## rocksalt ZrC, neutral vacancy on the Zr sublattice, C-rich case, periodic cell with 32 atoms
MACE-MPA-0 (machine-learned potential) results
ΔE$_f$: 6.40 eV

## Fe$_2$As (P4/nmm), (100) slab, film 5.4 angstroms in thickness
WC results
magnetic moment per atom: 1.49 μB per atom

## Cd$_2$Hg$_2$Lu$_3$Eu (P$\bar{4}$m2)
MACE-MPA-0 (machine-learned potential) results
volume: 25.7 Å3/atom

## FeSi-type MnSi, (001) slab, film 9.0 angstroms in thickness
PBE results
mean distance to the closest neighbouring atom: 2.341 Å
slab thickness between the outermost nuclei: 7.636 Å
minimum interatomic distance: 2.301 Å

## ordered Ga$_{0.5}$Al$_{0.5}$P (P$\bar{4}$m2), (100) slab, film 13.6 angstroms in thickness
PBE results
VBM depth below vacuum: 5.49 eV

## NbTiO$_4$ (Cmmm), (100) slab, film 10.0 angstroms in thickness
PBE results
E$_{vac}$ − E$_F$: 4.74 eV

## 2H-SiC (P6$_3$mc), (10$\bar{1}$0) slab, H-capped slab of thickness 13.4 Å
PBE results
electron affinity (EA): 2.30 eV

## CrSBr, two-dimensional (2D) nanosheet
HSE06 results
calculated energy gap: 2.01 eV